Simulation summary

* V-Ag compound VAg<sub>2</sub> (space group #191): SevenNet-0 (machine-learned potential) (remark: not the ground state; without LO-TO splitting) top zone-centre optical mode 209 cm-1
* Ag<sub>3</sub>NbSe<sub>3</sub>Te (space group #160): PBEsol (remark: without LO-TO splitting) top zone-centre optical mode 283 cm-1
* PbLaAgSeTe<sub>2</sub> (space group #63): HSE06 (remark: without LO-TO splitting) top zone-centre optical mode 149 cm-1
* zirconium tantalum carbide (Zr<sub>3</sub>TaC) (space group #221), lattice fixed to that of Ti<sub>3</sub>TaC: r²SCAN (remark: without LO-TO splitting) top zone-centre optical mode 706 cm-1
* Al<sub>2</sub>PAsO<sub>8</sub> (space group #65), shear strain of +1.2% between the [001] and [100] directions: PBEsol (remark: without LO-TO splitting) top zone-centre optical mode 864 cm-1
* RbAlPH (space group #186), +1.5% (0001) biaxial strain: LDA (remark: without LO-TO splitting) top zone-centre optical mode 1678 cm-1
* tin oxide (SnO<sub>2</sub>) (space group #14): PBEsol (remark: without LO-TO splitting) top zone-centre optical mode 655 cm-1; vs experimental value: SnO2 (rutile, P42/mnm): highest zone-centre phonon 777 cm⁻¹ (single crystal, B2g mode)
* TiAuIn (space group P63/mmc): HSE06 (remark: without LO-TO splitting) top zone-centre optical mode 200 cm-1